Simulation summary

DFT (PBEsol) gives the (110) Fe2CoPd surface [P4/mmm] (film thickness 5.7 Å) an electronic density of states near the Fermi level (within about 0.2 eV) of 0.692 states/eV per atom and a largest single-site spin moment (m_max) of 2.971 Bohr magnetons.

DFT (PBE) predicts that the (110) ordered Hf0.5Zr0.5N surface [P4/mmm] (film thickness 6.9 Å) has an average nearest-neighbor distance of 2.217 Å, a separation of the film's two opposite outermost atomic planes of 4.781 Å and a minimum distance between any two atoms of 2.140 Å.

r2SCAN+SOC gives the (100) ThRhSi3 surface [I4mm] (film thickness 6.4 Å) an electronic density of states near the Fermi level (within about 0.2 eV) of 0.490 states/eV per atom.

HSE06@PBE gives the (100) SrI2 surface [Pnma] (film thickness 12.6 Å) an E_vac − E_VBM of 6.94 eV.

DFT (PBEsol) predicts that ordered Li2Se0.5S0.5 [P4/mmm] has an atomic volume of 16.3 Å3/atom.

DFT (r2SCAN) gives the (001) surface of rock-salt YN [Fm-3m] (12.1 Å film) a conduction band minimum below the vacuum level of 2.70 eV.

RPBE gives the (0001) HfNi3 surface [P63/mmc] (film thickness 12.9 Å) (remark: doubtful) an electronic density of states near the Fermi level (within about 0.2 eV) of 0.361 states/eV per atom.

DFT (PBEsol) predicts that ordered Ge2Sn0.5Si0.5N4 [Pm] has a mean bond length at the Si site for 4-fold coordination of 1.783 Å and a mean bond length at the Sn site for 4-fold coordination of 1.977 Å.